At the r2SCAN+rVV10 level, C₁₈H₄₂O₂OsP₂ in P1̄ shows a mean Bader charge on osmium atoms of 1.23 e, a mean Bader charge on hydrogen atoms of 0.02 e, a mean Bader charge on carbon atoms of -0.19 e, a mean Bader charge on phosphorus atoms of 1.64 e and a mean Bader charge on oxygen atoms of -0.92 e.

At the r2SCAN level, intermetallic Zr₄RuCu in Cmmm shows a mean Bader charge on zirconium atoms of 0.83 e, a mean Bader charge on ruthenium atoms of -1.94 e and a mean Bader charge on copper atoms of -1.04 e.

At the r2SCAN+U level, the lutetium tungsten oxide LuWO₄ in I4₁/a shows a mean Bader charge on lutetium atoms of 2.28 e, a mean Bader charge on tungsten atoms of 2.77 e and a mean Bader charge on oxygen atoms of -1.26 e.

According to r2SCAN+U, the rubidium uranium oxide RbU₂O₆ in Imma has a mean Bader charge on rubidium atoms of 0.93 e, a mean Bader charge on uranium atoms of 2.97 e and a mean Bader charge on oxygen atoms of -1.15 e.